DFT results

Compound & Symmetry & Theory & Specific surface energy [J/m2] \\
\hline
BaAg$_2$Sn$_2$(1 1 2) slab & #139 & r2SCAN+rVV10 & 0.81 \\